First-principles data

Within DFT (PBEsol), NaAsS2 in No. 6 (remark: doubtful) is found to have a hole mass (harmonic mean over directions) of 0.226 m_e.
Within DFT (PBEsol), Cs2Li3H5 in C2/m is found to have a hole mass (harmonic mean over directions) of 0.909 m_e, a shear modulus (Hill average) of 12.32 GPa, a Young's modulus (Hill average) of 30.21 GPa, a Poisson's ratio (Hill average) of 0.226 and a longitudinal speed of sound in a polycrystal of 3.428 km/s.
CaSb2S4 in No. 166 was studied in PBEsol+D3, where its hole mass (harmonic mean over directions) equals 0.235 m_e.
Ga2Si2O7 in No. 12 was studied in rev-vdW-DF2, where its hole mass (harmonic mean over directions) equals 1.530 m_e.